We ran scalar-relativistic LDA on an isolated pair of neutral Ge and Ba atoms (lowest electronic state found, relative to the separate atoms) (remark: not checked against measurements) and found that its interaction energy (0.3 Å apart) is 10409.9 eV, its interaction energy (0.35 Å apart) is 7054.7 eV, its interaction energy (0.4 Å apart) is 4898.7 eV, its interaction energy (0.45 Å apart) is 3438.8 eV, its interaction energy (0.5 Å apart) is 2494.4 eV and its interaction energy (0.6 Å apart) is 1409.0 eV. When a pair of neutral Be and O atoms in vacuum (lowest-energy electronic solution found, vs. two non-interacting atoms) is calculated with scalar-relativistic LDA (remark: not checked against measurements), the interaction energy (0.6 Å apart) is 59.90 eV, the interaction energy (0.7 Å apart) is 32.88 eV, the interaction energy (0.8 Å apart) is 15.33 eV, the interaction energy (0.9 Å apart) is 4.824 eV, the interaction energy (1 Å apart) is -1.132 eV and the interaction energy (1.1 Å apart) is -4.302 eV.